Mo₂SiSe₂S₄ (space group C2/m) / r2SCAN+rVV10 / κ_L along the highest-κ direction at 300 K (r2SCAN, BTE) 50.38 W/m-K
rutile stannic oxide, temperature: 300, grain: 20 / DFT (r2SCAN) / κ_L along the highest-κ direction at 300 K (r2SCAN, BTE) 59.88 W/m-K / isotope-pure κ_ph at T = 300 K, averaged over directions (BTE, r2SCAN) 48.75 W/m-K / four-phonon (4ph) share of scattering among the phonons responsible for heat transport at 300 K from the Peierls–Boltzmann equation in r2SCAN 3.8 % / thermal-conductivity-weighted median phonon mean free path at 300 K from r2SCAN BTE calculations 80.5 nm / lattice contribution to the thermal conductivity along a at 300 K (Boltzmann transport, r2SCAN functional) 39.24 W/m-K / lattice thermal cond. κ_latt ∥ b (T = 300 K, r2SCAN, Boltzmann eq.) 39.24 W/m-K; vs expt.: thermal conductivity = 55 W/(m K) (rutile, in the basal plane)
LuMgGaO4 (space group R3m), temperature: 300 / DFT (r2SCAN) / κ_L along the highest-κ direction at 300 K (r2SCAN, BTE) 16.52 W/m-K / isotope-pure κ_ph at T = 300 K, averaged over directions (BTE, r2SCAN) 15.93 W/m-K / four-phonon (4ph) share of scattering among the phonons responsible for heat transport at 300 K from the Peierls–Boltzmann equation in r2SCAN 5.6 % / thermal-conductivity-weighted median phonon mean free path at 300 K from r2SCAN BTE calculations 201.9 nm / lattice contribution to the thermal conductivity along a at 300 K (Boltzmann transport, r2SCAN functional) 16.52 W/m-K / lattice thermal cond. κ_latt ∥ b (T = 300 K, r2SCAN, Boltzmann eq.) 16.52 W/m-K
Na₃HTe (space group Pnma) / DFT (r2SCAN) / κ_L along the highest-κ direction at 300 K (r2SCAN, BTE) 1.04 W/m-K
BiRhSe (space group Pbca), temperature: 300 / r2SCAN+rVV10 / κ_L along the highest-κ direction at 300 K (r2SCAN, BTE) 12.75 W/m-K / isotope-pure κ_ph at T = 300 K, averaged over directions (BTE, r2SCAN) 11.33 W/m-K / four-phonon (4ph) share of scattering among the phonons responsible for heat transport at 300 K from the Peierls–Boltzmann equation in r2SCAN 2.7 % / thermal-conductivity-weighted median phonon mean free path at 300 K from r2SCAN BTE calculations 138.3 nm / lattice contribution to the thermal conductivity along a at 300 K (Boltzmann transport, r2SCAN functional) 11.62 W/m-K / lattice thermal cond. κ_latt ∥ b (T = 300 K, r2SCAN, Boltzmann eq.) 12.75 W/m-K
La₂GaN₃ (space group C2/c) / DFT (r2SCAN) / κ_L along the highest-κ direction at 300 K (r2SCAN, BTE) 2.81 W/m-K
MnGeO₄ (space group Cmmm), temperature: 300 / DFT (r2SCAN) (remark: without scattering by spins) / κ_L along the highest-κ direction at 300 K (r2SCAN, BTE) 65.57 W/m-K / isotope-pure κ_ph at T = 300 K, averaged over directions (BTE, r2SCAN) 46.90 W/m-K / lattice contribution to the thermal conductivity along a at 300 K (Boltzmann transport, r2SCAN functional) 39.41 W/m-K / lattice thermal cond. κ_latt ∥ b (T = 300 K, r2SCAN, Boltzmann eq.) 31.07 W/m-K / κ_L along c at 300 K (r2SCAN-BTE) 65.57 W/m-K
Hg2GaTe3I (space group Pmn21), temperature: 300 / r2SCAN+rVV10 / κ_L along the highest-κ direction at 300 K (r2SCAN, BTE) 0.63 W/m-K / isotope-pure κ_ph at T = 300 K, averaged over directions (BTE, r2SCAN) 0.58 W/m-K / four-phonon (4ph) share of scattering among the phonons responsible for heat transport at 300 K from the Peierls–Boltzmann equation in r2SCAN 18.0 % / thermal-conductivity-weighted median phonon mean free path at 300 K from r2SCAN BTE calculations 40.3 nm / lattice contribution to the thermal conductivity along a at 300 K (Boltzmann transport, r2SCAN functional) 0.50 W/m-K / lattice thermal cond. κ_latt ∥ b (T = 300 K, r2SCAN, Boltzmann eq.) 0.63 W/m-K
MgBe₂S₃ (space group Cc) / r2SCAN+rVV10 / κ_L along the highest-κ direction at 300 K (r2SCAN, BTE) 22.51 W/m-K
Ra2AuAs (space group Fm-3m), temperature: 300 / r2SCAN+rVV10 / κ_L along the highest-κ direction at 300 K (r2SCAN, BTE) 1.12 W/m-K / isotope-pure κ_ph at T = 300 K, averaged over directions (BTE, r2SCAN) 1.12 W/m-K / four-phonon (4ph) share of scattering among the phonons responsible for heat transport at 300 K from the Peierls–Boltzmann equation in r2SCAN 22.4 % / thermal-conductivity-weighted median phonon mean free path at 300 K from r2SCAN BTE calculations 6.8 nm / lattice contribution to the thermal conductivity along a at 300 K (Boltzmann transport, r2SCAN functional) 1.12 W/m-K / lattice thermal cond. κ_latt ∥ b (T = 300 K, r2SCAN, Boltzmann eq.) 1.12 W/m-K
BeSi₃As₂ (space group I4̄m2), temperature: 300 / DFT (r2SCAN) / κ_L along the highest-κ direction at 300 K (r2SCAN, BTE) 85.60 W/m-K / isotope-pure κ_ph at T = 300 K, averaged over directions (BTE, r2SCAN) 75.52 W/m-K / four-phonon (4ph) share of scattering among the phonons responsible for heat transport at 300 K from the Peierls–Boltzmann equation in r2SCAN 7.0 % / thermal-conductivity-weighted median phonon mean free path at 300 K from r2SCAN BTE calculations 215.8 nm / lattice contribution to the thermal conductivity along a at 300 K (Boltzmann transport, r2SCAN functional) 85.60 W/m-K / lattice thermal cond. κ_latt ∥ b (T = 300 K, r2SCAN, Boltzmann eq.) 85.60 W/m-K
Cu₂In₂SeS₃ (space group C2) / DFT (r2SCAN) / κ_L along the highest-κ direction at 300 K (r2SCAN, BTE) 7.61 W/m-K
AlMo(BO₃)₂ (space group R3̄), temperature: 300 / DFT (r2SCAN) (remark: without scattering by spins) / κ_L along the highest-κ direction at 300 K (r2SCAN, BTE) 34.17 W/m-K / isotope-pure κ_ph at T = 300 K, averaged over directions (BTE, r2SCAN) 33.24 W/m-K / lattice contribution to the thermal conductivity along a at 300 K (Boltzmann transport, r2SCAN functional) 34.17 W/m-K / lattice thermal cond. κ_latt ∥ b (T = 300 K, r2SCAN, Boltzmann eq.) 34.17 W/m-K / κ_L along c at 300 K (r2SCAN-BTE) 25.86 W/m-K
CsVW₂S₆ (space group P6̄2m), temperature: 300 / r2SCAN+rVV10 / κ_L along the highest-κ direction at 300 K (r2SCAN, BTE) 10.00 W/m-K / isotope-pure κ_ph at T = 300 K, averaged over directions (BTE, r2SCAN) 7.13 W/m-K / four-phonon (4ph) share of scattering among the phonons responsible for heat transport at 300 K from the Peierls–Boltzmann equation in r2SCAN 10.7 % / thermal-conductivity-weighted median phonon mean free path at 300 K from r2SCAN BTE calculations 46.8 nm / lattice contribution to the thermal conductivity along a at 300 K (Boltzmann transport, r2SCAN functional) 10.00 W/m-K / lattice thermal cond. κ_latt ∥ b (T = 300 K, r2SCAN, Boltzmann eq.) 10.00 W/m-K
Al₂SnO₅ (space group P2/m), temperature: 300, grain: 20 / DFT (r2SCAN) / κ_L along the highest-κ direction at 300 K (r2SCAN, BTE) 40.28 W/m-K / isotope-pure κ_ph at T = 300 K, averaged over directions (BTE, r2SCAN) 25.82 W/m-K / four-phonon (4ph) share of scattering among the phonons responsible for heat transport at 300 K from the Peierls–Boltzmann equation in r2SCAN 14.8 % / thermal-conductivity-weighted median phonon mean free path at 300 K from r2SCAN BTE calculations 64.6 nm / lattice contribution to the thermal conductivity along a at 300 K (Boltzmann transport, r2SCAN functional) 20.01 W/m-K / lattice thermal cond. κ_latt ∥ b (T = 300 K, r2SCAN, Boltzmann eq.) 40.28 W/m-K
Rb2Na2Sn2Sb2BrCl (space group P-3m1) / r2SCAN+rVV10 / κ_L along the highest-κ direction at 300 K (r2SCAN, BTE) 1.48 W/m-K